Computed values

| formula | symmetry | case | theory | shortest Ti–Si bond length, q = +2 [angstrom] | shortest Ti–Si bond length, q = 0 [angstrom] |
|---|---|---|---|---|---|
| beta-MoSi2 | P6222 | interstitial Ti | DD-RSH-CAM | 2.21 | 2.23 |